DFT results

According to DFT (PBE), Pt3Se4Te2 (space group P-3m1, #164) (P-3m1 ordering, 33% unlike pairs) (remark: doubtful: it includes the strain energy of another functional's geometry) has an energy per atom referenced to the P3m1 atomic arrangement of 7.803 meV/atom.
At the r2SCAN+rVV10 level, ordered Sn0.25Si0.75O2 (space group Immm, #71) shows a calculated smallest direct gap of 4.367 eV.
At the DFT (r2SCAN) level, NbZr3O8 (space group I4/mmm, #139) (at 3 GPa) shows a volume per atom of 10.7 Å3/atom.
According to DFT (PBE), Cr2NiP (space group I-4) has a heat of formation of -0.38 eV per atom.
At the DFT (PBEsol) level, Ca2In2O5 (space group Ima2, #46) shows an electron effective mass of 0.33 m0.
According to optB88-vdW, SnC (space group R3m, #160) has a calculated band gap E_g of 0.00 eV.
At the GW (G₀W₀@PBE) level, anatase TiO2 shows a calculated band gap E_g of 3.52 eV. Experimentally, it has a band gap of 3.15 eV (anatase).
According to DFT (r2SCAN), GeSc2Se2Te2 (space group I-4m2, #119) ((001) in-plane biaxial strain of +1%) has an electron effective mass of 0.52 m0.